{"formula": "bare TiN(100)", "case": "surface Ti atom (bonded to 5 N, and to N of the adsorbate; 0.2 Å above the adsorbate-free surface's top heavy atom) beside the adsorbed product of the step SiMe3(NMe2) → SiMe3* + NMe2*, coverage 0.86 per nm²", "xc": "RPBE ΔSCF on r²SCAN+rVV10 geometries", "remark": "its lab check passed, but had no case like this; its calibration, in a metal, may not carry over; the product may have lower forms", "Ti 2p3/2 BE (vs. EF, one-point calibration to experiment) [eV]": 455.14}
{"formula": "bare C54-TiSi2(001)", "case": "surface Ti atom (bonded to 8 Si, and to N of the adsorbate; 0.2 Å above the adsorbate-free surface's top heavy atom; one of 3 alike) beside reacted Ta(NMe2)5 (split into C8H24N4Ta (on Si and Ti) and C2H6N (on Ti)), coverage 0.64 per nm²", "xc": "RPBE ΔSCF on r²SCAN+rVV10 geometries", "remark": "its lab check passed, but had no case like this; the thin slab distorts; the surface is metastable, as it has a lower form; its calibration, in a metal, may not carry over; other products may be lower", "Ti 2p3/2 BE (vs. EF, one-point calibration to experiment) [eV]": 454.22}